r2SCAN+rVV10 predicts that GaF (gallium(I) fluoride) (space group No. 129) has a formation energy of -1.6 eV/atom.
Boltzmann equation in the hybrid HSE06 gives spinel magnesium cobaltite (temperature: 300) a HSE06 lattice thermal conductivity κ_lat at 300 K, averaged over x, y and z of 73.2 W/m·K, a lattice thermal conductivity along the least conductive direction at 300 K (BTE, HSE06) of 73.20 W/m·K, a κL,max/κL,min at 300 K (HSE06, BTE) of 1.00, a phonon ⟨Γ/ω⟩ at 300 K (HSE06, BTE) of 0.38 % and a fractional contribution of the wave-like channel to κph at T = 300 K (BTE, HSE06 force constants) of 1.46 %.